Compound & Space group & Functional & Mean distance from Ta to its 8 nearest neighbours [Å] \\
\hline
orthorhombic Mo1 Nb3 Ta2 & Amm2 & DFT-r2SCAN & 2.850 \\
NbTa5W3 & Imm2 & DFT-r2SCAN & 2.839 \\
orthorhombic Mo1 Nb1 Ta7 & Imm2 & DFT-r2SCAN & 2.854 \\
Nb6Ta4MoTi & Imm2 & DFT-r2SCAN & 2.851 \\
orthorhombic Mo9 Nb1 Ta2 & Immm & DFT-r2SCAN & 2.758 \\
orthorhombic Re6 Si1 Ta4 V1 & Amm2 & DFT-r2SCAN & 2.716 \\
Nb3W6TaMo2 & Immm & DFT-r2SCAN & 2.779 \\
orthorhombic Ni1 Ta3 V2 & Cmmm & DFT-r2SCAN & 2.703 \\
orthorhombic Mo4 Nb1 Ta4 & Imm2 & DFT-r2SCAN & 2.818 \\